Calculated properties

## monoclinic Na2 Ni1 O4 V1 (C2/m)
LDA results
remark: doubtful: it includes the strain energy of another functional's geometry
energy of formation: -1.90 eV per atom

## rhombohedral Co4 Ga1 Mn2 Tl1 (R-3m)
r²SCAN results
remark: doubtful: it includes the strain energy of another functional's geometry
energy of formation: 0.05 eV per atom

## orthorhombic Mg2 Pb2 Se1 Te3 (Fmm2)
PBEsol results
energy of formation: -0.50 eV per atom

## cubic Cl1 F6 K2 Pb1 (Fm-3m)
PBEsol results
energy of formation: -1.89 eV per atom